Computed values

With DFT (LDA), we obtain for Se_S in a sheet of YZnPS (1 in every 8 substituted) a VBM depth below vacuum of 6.31 eV.
With BLYP, we obtain for the (100) potassium orthovanadate surface (I-42m, No. 121) (thickness t = 11.1 Å) a VBM depth below vacuum of 3.97 eV.